Calculated properties

the reaction Ru(acac)3* → Ru(acac)2* + acac* on Al-terminated RuAl(100) precovered with 14.9 Al per nm² (1.61 nm² cell, acac: acetylacetonate) was studied in rev-vdW-DF2 (remark: the layer is metastable), where its TS Ru···O distance (bond cleavage) equals 2.87 Å, its rigid-slab imaginary frequency at the first-order saddle point, given as a positive number equals 59 1/cm and its zero-point energy contribution to the forward activation barrier equals -0.04 eV.